Calculated properties

crystal & space group & system & method & remark & result \\
\hline
amorphous InGaZnO_x (In/Ga/Zn molar ratio 1/3/2) & - & O atom (bonded to 2 Ga; 2.73 Å from the defect) at an O vacancy (charge 0; the missing O was bonded to 2 Ga and 1 Zn; nearest metals Ga at 1.6 Å, Ga at 1.7 Å, Zn at 1.8 Å, Ga at 3.7 Å and Zn at 3.9 Å) & r2SCAN & such values missed their lab check; a learned potential made the glass & C_Q (e²qQ/h) of ¹⁷O -5.34 MHz; EFG asymmetry parameter η 0.81 \\
decomposition of adsorbed Ru(CH2CHCH2)(CH2CHCH) to adsorbed Ru(CH2CHCH2) and adsorbed CH2CHCH on the Ru(0001) surface & - & - & r²SCAN+rVV10//rev-vdW-DF2 & the same calculation in rev-vdW-DF2 missed its lab check & ETS − EIS, with the adsorbed reactant as initial state 0.58 eV \\
m-HfO2 & - & H interstitial defect neighboring a La substitutional on Hf (H_i–La_Hf), net magnetization 0 μB (q = 0), 1 μB (q = -1) & HSE06 & one charge is never the lowest (negative U); such values missed their lab check & relaxation energy in charge state 0, from the equilibrium geometry of charge state -1 0.97 eV; Huang-Rhys parameter for charge state 0, from the relaxed geometry of charge state -1 24; effective phonon energy at charge 0, 0/-1 configuration coordinate 34 meV; effective phonon energy at charge -1, 0/-1 configuration coordinate 29 meV \\
gas-phase dissociation OPh⁺ → Ph⁺ + O & - & parent molecule: phenoxyl radical & ωB97M-V//ωB97X-D3(BJ) & not checked against measurements & E_diss at 0 K 5.02 eV \\
bare TiN(100) surface & - & reaction [C4H11O3Si]* + Ru(tmm)(CO)3 → [C4H11O3Si]Ru(tmm)(CO)2* + CO (Ru(tmm)(CO)3 = tricarbonyl(trimethylenemethane)ruthenium) at a full inhibitor layer of butyltrihydroxysilane (bound by Si(nBu)(OH)3 → SiC4H11O3* + ½ H2; 5.6 per nm²), surface cell area 1.78 nm², p = 10 Pa & transition-state theory on rev-vdW-DF2//r²SCAN+rVV10 & not checked against measurements; from a constrained structure, not a true saddle; its electronic state is in doubt; with estimated vibrations & activation energy of the reaction from the adsorbed state, from the local Arrhenius slope at 250 °C 8.34 eV; log10 of the rate constant from the adsorbed state in s⁻¹ at 250 °C -69.1 \\
polar orthorhombic (Pca21) Hf0.5Zr0.5O2 with Ca on 3.12% of the cation sites and compensating vacancies on 1.56% of the O sites & - & +1% biaxial strain relative to the polar phase's (111) plane, lowest-energy orientation for this phase, one Zr16Hf15CaO63 SQS cell & HSE06 on r²SCAN+rVV10 geometries & not checked against measurements & total energy relative to the ferroelectric orthorhombic (Pca2_1) film 0.0 meV per formula unit \\
α-Al2O3 & R-3c & Mg substitutional on Al neighboring a C substitutional on O (MgAl–CO), defect charge +1, C1 point symmetry & r2SCAN & - & average C–O bond length over 2 bonds to the defect C 1.571 Å; minimum Mg-O bond distance at the defect site 1.873 Å; total magnetic moment (spin contribution) 0 μB \\
wurtzite Al0.75Sc0.25N co-doped with Ca on 2.08% of cation sites and O on 2.08% of anion sites & - & stress-free, Al35Sc12CaN47O SQS supercell, one configuration & r²SCAN+rVV10 & - & static relative permittivity εr normal to c at constant strain 9.13; static relative permittivity εr along c at constant strain 12.23 \\
Cu & Fm-3m & cleavage fracture on a (111) plane decorated with Y_Cu substitutional defects, Y areal density 4.52 nm⁻², i.e. 1 per 4 in-plane primitive cells, uncharged cell, interlayer spacing 2.06 Å at the cut & r2SCAN & - & unrelaxed E_sep (opening δ = 2.2 Å) 1.626 J/m2; rigid separation energy in the large-separation limit 2.102 J/m2 \\
BBB on Mo(110) & - & - & rev-vdW-DF2 & - & shortest B-Mo distance (adsorbate B, surface Mo) 2.13 Å; longest boron-boron bond length in the adsorbate 1.71 Å \\
interstitial H near the interface of amorphous Al2O3 on amorphous In3GaZn2O8 & - & 2.1 Å into the amorphous In3GaZn2O8 from interface 1, bonded to 1 O at charge +1, bonded to 1 In + 1 Zn at charge -1, Fermi level at the VBM of amorphous In3GaZn2O8, against H2 molecules & HISS & one site in one model; includes a wider rearrangement of the stack; not checked against measurements & formation energy of the +1 charge state -3.84 eV \\
bare C54-TiSi2(001) & - & inhibitor layer of acetic acid (bound by AcOH → C2H3O2* + H*), 1.57 nm² cell & RPBE//r²SCAN+rVV10 & r2SCAN+rVV10 missed its lab check on layers' densities and losses; the slab has a lower form & saturation density of molecules, until sites are exhausted or further molecules bind over 1.5 eV more weakly than the first 3.8 molecules per nm² \\
wurtzite AlN with In on 25% of the cation sites, with the dopants filling adjacent basal planes in turn & - & stress-free, Al36In12N48 cell & LDA & not checked against measurements & unit-cell edge length a 3.180 Å; c-axis length 5.189 Å \\
decomposition of SiHOH* to OH* + SiH* on the Si-terminated (10-11) facet of hexagonal-phase MoSi2 & - & - & rev-vdW-DF2 & this method missed its lab check & ETS − EIS, with the adsorbed reactant as initial state 0.23 eV \\
isolated Rh adatom at an W-alloyed A-type step edge on Rh(111) (W in alternate edge sites) & - & - & transition-state theory on PBEsol & the same calculation in r2SCAN+rVV10 missed its lab check on barriers; the added element's arrangement is assumed & hopping rate per path for step descent at 25 °C 34000 s⁻¹; hopping rate per path for step descent at 100 °C 1.3e+06 s⁻¹; hopping rate per path for step descent at 250 °C 8.1e+07 s⁻¹; hopping rate per path for step descent at 400 °C 8.1e+08 s⁻¹ \\
glassy InGaZnO4 & - & O atom (bonded to 1 In, 1 Ga and 1 Zn; 3.19 Å from the defect) at an O vacancy holding one H (charge -1; as H on metal; the missing O was bonded to 1 In, 1 Ga and 2 Zn; nearest metals Ga at 2.0 Å, In at 2.1 Å, Zn at 2.3 Å, Zn at 2.4 Å and In at 3.6 Å) & r2SCAN & such values missed their lab check; a learned potential made the glass; it may ionize in a larger cell; metals trap two of the electrons, and in HSE06 such forms are almost never as stable as charge +1 & C_Q (e²qQ/h) of ¹⁷O 3.81 MHz; EFG asymmetry parameter η 0.82 \\
amorphous In-Ga oxide (In:Ga = 3:1) & - & O atom (bonded to 2 In and 1 Ga; to 3 In and 1 Ga without the defect; 2.97 Å from the defect) at interstitial H (charge -1; as H on metal; nearest metals In at 1.8 Å, In at 2.0 Å, Ga at 3.3 Å, Ga at 3.4 Å and Ga at 3.5 Å) & LAK on r²SCAN geometries & such values missed their lab check; a learned potential made the glass; usually not the lowest form at this charge; includes a lasting rearrangement of the glass; the sign means little, as η is near 1 & C_Q (e²qQ/h) of ¹⁷O 3.62 MHz \\
a-SiO2 with an OH site density of 4.1 sites/nm² & - & reaction C5H13O2Si* + H2 → C5H14O2Si + H* at a full inhibitor layer of trimethoxy(propyl)silane (bound by Si(nPr)(OMe)3 + H* → SiC5H13O2* + CH4O; 2.8 per nm²), surface cell area 1.45 nm², p = 10 Pa & transition-state theory on ωB97M-V//r²SCAN+rVV10 & r2SCAN+rVV10 missed its lab check on layers' densities and losses; one patch of a glass that a learned potential made; the loss may only thin the layer; the slab has a lower form & log10 of net reaction events per site per second at 150 °C, disregarding competing reactions -30.0; log10 of net reaction events per site per second at 250 °C, disregarding competing reactions -23.9; log10 of net reaction events per site per second at 350 °C, disregarding competing reactions -19.7; log10 of net reaction events per site per second at 450 °C, disregarding competing reactions -16.7 \\
crystalline germanium (Fd-3m) with 6.8×10²⁰ cm⁻³ of phosphorus impurities occupying 1.56% of the lattice sites & - & periodically repeated neutral dopants, lattice constants fixed at the undoped r2SCAN values, no SOC, L-point conduction band edge & r2SCAN & not checked against measurements & Γ-valley energy relative to the conduction band minimum in the undoped host -0.062 eV; doping-induced shift of the Γ valley relative to the conduction band edge -0.019 eV; height of the valley at 0.81 of the Γ-to-X distance above the bottom of the conduction band in the pure host 0.346 eV; doping-induced shift of the conduction band valley at 0.81 of the way from Γ to X relative to the band edge 0.007 eV \\
isolated neutral H–Sb diatomic system & - & lowest state found, referenced to the free atoms & scalar-relativistic Hartree-Fock & not checked against measurements & E_int at R = 0.25 Å 676.8 eV; E_int at R = 0.3 Å 458.0 eV; E_int at R = 0.35 Å 317.3 eV; E_int at R = 0.4 Å 225.1 eV; E_int at R = 0.45 Å 163.7 eV; E_int at R = 0.5 Å 122.1 eV \\
gas-phase ion-pair formation e⁻ + InMe2(OH2) → InMe(OH2)⁺ + CH3⁻ + e⁻ & - & - & CCSD(T)//ωB97X-D3(BJ) & not checked against measurements & 0 K thermochemical limit for the reaction 7.88 eV \\
an isolated pair of neutral Co and Sb atoms & - & lowest electronic state found, relative to the separate atoms & scalar-relativistic LDA & not checked against measurements & E_int at R = 0.7 Å 636.9 eV; E_int at R = 0.8 Å 389.7 eV; E_int at R = 0.9 Å 244.8 eV; E_int at R = 1 Å 154.8 eV; E_int at R = 1.1 Å 95.64 eV; E_int at R = 1.2 Å 59.04 eV \\
hexagonal GaN & - & Ga vacancy neighboring a F substitutional on N (VGa–FN), charge 0, spin 1/2, about C1 symmetry, nucleus: Ga with 4 N at 1.94 to 1.95 Å, 4.74 Å from the atom with the most spin & HSE06 & rough, as it's sensitive to the k-mesh; the isotropic part lacks core polarization & ⁶⁹Ga A-tensor eigenvalue of least magnitude 4.58 MHz; intermediate-magnitude principal value of the ⁶⁹Ga hyperfine tensor 4.68 MHz; principal value of A(⁶⁹Ga) with the greatest magnitude 9.80 MHz \\
wurtzite AlN with Ca on 8.33% of the cation sites and Zr on 8.33% of the cation sites & - & (0001) film at 0% biaxial strain, one quasi-random Al40Ca4Zr4N48 cell & r²SCAN+rVV10 & not checked against measurements & unit-cell edge length a 3.207 Å; c-axis length 5.048 Å \\
Al3Nb intermetallic & I4/mmm & random distribution of aluminum vacancies, D0₂₂ structure, 6.2 defects per 100 lattice sites, i.e. 8% of the Al sublattice & PBEsol & - & shortest Nb–Nb distance 2.59 Å; closest Nb···Al contact 2.59 Å; shortest Al–Al distance 2.51 Å \\
gas-phase dissociative ionization e⁻ + Ni(CO)3(PMe3) → Ni(CO)3⁺ + PMe3 + 2 e⁻ & - & - & ωB97M-V//ωB97X-D3(BJ) & not checked against measurements; far from the other functionals; the double hybrid and the other functionals disagree & 0 K thermochemical limit for the reaction 8.87 eV \\
SnO2:W (P42/mnm, 4.17% of the Sn sublattice, [W] = 1.1×10²¹ cm⁻³) & - & periodic dopants in charge state q = 0, undoped lattice parameters from r2SCAN & r2SCAN & not checked against measurements & mean stress-free linear lattice strain 0.120 %; c-axis strain εc for an unconstrained cell 0.319 %; lattice strain perpendicular to the c axis upon cell relaxation 0.020 %; dopant-induced linear strain normalized to dopant density 1.04 Å^3; calculated Eg(strained) − Eg(unstrained) for the dopant-induced lattice strain alone -0.050 eV \\
wurtzite ZnO & - & H interstitial defect neighboring the O vacancy (H_i–V_O), total spin moment of 0 μB in the +3 charge state and 1 μB in the +2 charge state, with a metastable structure in the +3 charge state & HISS & one charge is never the lowest (negative U); the pair isn't bound at some charges & mass-weighted displacement ΔQ between charge states +3 and +2 6.64 amu^½ Å; ΔR_max between charge states +3 and +2 0.62 Å \\
the fourth transition state in the aqueous cleavage of the Si-N bond of SiF3-NH2 (a cluster model of silicon nitride) by acid hydrolysis with H3O⁺ & - & 3 further explicit waters, etchant at 1 mol/L, associative path; at this point: Si-N breaks and 3 H transfers & ωB97M-V/SMD//B3LYP-D4 & - & Si-N Wiberg bond order (bond to the leaving group) 0.08; partial charge on the central Si from IAO population analysis 2.12 e; IAO charge on the leaving N -0.86 e \\
isolated neutral Co–Nb diatomic system & - & for the lowest-energy unrestricted determinant found & scalar-relativistic MP2 & less sure, as one determinant describes the pair poorly; unlike r2SCAN's & number of unpaired electrons (nα − nβ) at r = 1.2 Å 2; number of unpaired electrons (nα − nβ) at r = 1.5 Å 0.00; number of unpaired electrons (nα − nβ) at r = 1.6 Å 0.00; number of unpaired electrons (nα − nβ) at r = 1.8 Å 0.00; number of unpaired electrons (nα − nβ) at r = 2 Å 0.00 \\
O vacancy near the amorphous Al2O3/amorphous InGaZn4O7 interface & - & 0.1 Å from interface 1 in a-Al2O3, coordinated by 2 Al and 2 Zn, EF at the a-InGaZn4O7 VBM, chemical potential referenced to O2 molecules & HISS & one site in one model; not converged with the cell's size; not checked against measurements & formation energy of the 0 charge state 5.41 eV \\
gas-phase reaction SiHCl3 → SiCl3 + H & - & - & a collision-limit estimate on ωB97M(2)//PBE0-D3(BJ) & not checked against measurements & log10(k∞,max/s⁻¹) at 200 °C -25.9; log10(k∞,max/s⁻¹) at 300 °C -18.5; log10(k∞,max/s⁻¹) at 400 °C -13.2 \\